First-principles data

When an interstitial chlorine atom in PtFe$_8$ (space group I4/mmm) is calculated with r²SCAN, the binding energy of an extra chlorine atom to the host lattice is -3.78 eV, the effective volume of one added chlorine atom is 21.1 Å³ and the net cell magnetic moment change ΔM for one added Cl atom is 1 μ_B. We ran r²SCAN on an interstitial chlorine atom in Zr$_4$HfO (space group C2/c) and found that its binding energy of an extra chlorine atom to the host lattice is 1.35 eV, its effective volume of one added chlorine atom is 14.8 Å³ and its net cell magnetic moment change ΔM for one added Cl atom is 0.00 μ_B.